According to r²SCAN+U, Cr1 In2 O8 Pu1 [Cmmm] has an electrons per atom (filled shells, Pu 6d) of 1.5, a band centre from the valence band top (filled shells, Pu 6d) of -4.25 eV, an electrons per atom (filled shells, Pu 5f) of 4.7, a band centre from the valence band top (filled shells, Pu 5f) of -2.30 eV, an electrons per atom (filled shells, O 2p) of 4.7 and a band centre from the valence band top (filled shells, O 2p) of -3.06 eV. According to r2SCAN, MoCr2Rh5 [I4/mmm] has an electrons per atom (filled shells, Mo 4d) of 5.2, a band centre from the Fermi level (filled shells, Mo 4d) of -2.99 eV, an electrons per atom (filled shells, Cr 3d) of 4.9, a band centre from the Fermi level (filled shells, Cr 3d) of -2.29 eV, an electrons per atom (filled shells, Rh 4d) of 8.2 and a band centre from the Fermi level (filled shells, Rh 4d) of -3.15 eV.